First-principles data

- Cs2PbCrCl6 (I4/m): r²SCAN+U+rVV10 hole mass (in the ab plane) 4.3 m_e, hole mass (along c) 2.1 m_e
- rhombohedral Na₄LiAt₅ (R3̄m): r²SCAN+rVV10 hole mass (in the ab plane) 1.7 m_e, hole mass (along c) 2.0 m_e
- orthorhombic Sr₂PuO₄ (Pbam): r2SCAN hole mass (along b) 8.3 m_e, hole mass (along a) 44 m_e
- trigonal RbTmSnI₆ (P312): r²SCAN+rVV10 hole mass (in the ab plane) 5.0 m_e, hole mass (along c) 3.8 m_e
- monoclinic C₁₂H₁₂CuN₂O₆S (C2/c): r²SCAN+rVV10 hole mass (along c) 7.0 m_e
- α-YDS: r2SCAN hole mass (at 8° from the normal to the ac plane) 8.4 m_e, hole mass (at 7° from a) 30 m_e
- monoclinic SrCuAlTe₃ (P2₁/m): r²SCAN+rVV10 hole mass (along b) 0.19 m_e, hole mass (at 13° from [101]) 1.9 m_e, hole mass (at 9° from [10−1]) 10 m_e
- tetragonal Sr₂ZnN₂ (I4/mmm): r2SCAN hole mass (in the ab plane) 0.75 m_e
- monoclinic NaAlW₂O₈ (sodium aluminum double tungstate) (C2/c): r2SCAN hole mass (at 14° from the normal to the bc plane) 5.3 m_e, hole mass (at 14° from c) 7.1 m_e, hole mass (along b) 8.8 m_e
- GaAtCl (C2/m): r²SCAN+rVV10 hole mass (at 16° from a) 0.44 m_e, hole mass (along b) 1.7 m_e, hole mass (at 16° from the normal to the ab plane) 2.4 m_e
- hexagonal LiSr₂CuP₂ (P6̄m2): r2SCAN hole mass (in the ab plane) 0.24 m_e, hole mass (along c) 1.6 m_e
- Ca5Sn2As6 (Pbam): r²SCAN+rVV10 hole mass (along b) 0.23 m_e, hole mass (along a) 0.57 m_e, hole mass (along c) 0.66 m_e
- FrAuS (Cmcm): r²SCAN+rVV10 hole mass (along c) 0.64 m_e, hole mass (along a) 0.96 m_e, hole mass (along b) 5.9 m_e
- triclinic C₂₄H₃₄Cl₄N₂O₄Ti (P1̄): r²SCAN+rVV10 hole mass (at 3° from b) 4.5 m_e, hole mass (at 18° from the normal to the bc plane) 27 m_e
- AlSeCl (C2/m): r²SCAN+rVV10 hole mass (at 25° from [101]) 0.55 m_e, hole mass (along b) 2.0 m_e, hole mass (at 18° from [10−1]) 5.0 m_e
- monoclinic NbVCo₂Ge₂ (Pm): r2SCAN hole mass (at 7° from a) 1.3 m_e, hole mass (along b) 1.5 m_e, hole mass (at 7° from the normal to the ab plane) 1.6 m_e
- orthorhombic Nd₃ReO₇ (Cmcm): r2SCAN hole mass (along c) 1.6 m_e, hole mass (along a) 7.5 m_e, hole mass (along b) 10 m_e
- trigonal Rb₃Gd(PO₄)₂ (P3̄m1): r2SCAN hole mass (in the ab plane) 7.7 m_e, hole mass (along c) 3.9 m_e
- monoclinic BaCa₄Te₅ (C2/m): r²SCAN+rVV10 hole mass (normal to the ab plane) 0.60 m_e, hole mass (along a) 0.64 m_e, hole mass (along b) 0.66 m_e
- RuC4O4 (Ibam): r²SCAN+rVV10 hole mass (along c) 1.1 m_e, hole mass (along a) 7.5 m_e, hole mass (along b) 8.2 m_e
- orthorhombic Pd₂S₃ (Pmmn): r²SCAN+rVV10 hole mass (along b) 0.15 m_e, hole mass (along c) 3.1 m_e, hole mass (along a) 4.1 m_e
- Ba2CeThN4 (P2/m): r2SCAN hole mass (along b) 0.60 m_e, hole mass (at 12° from [101]) 0.71 m_e, hole mass (at 10° from [10−1]) 1.2 m_e
- In3I2Cl (I4/mmm): r²SCAN+rVV10 hole mass (in the ab plane) 0.24 m_e, hole mass (along c) 1.0 m_e
- orthorhombic K₃Ir(CN)₆ (Pbcn): r2SCAN hole mass (along a) 5.0 m_e, hole mass (along b) 7.5 m_e, hole mass (along c) 46 m_e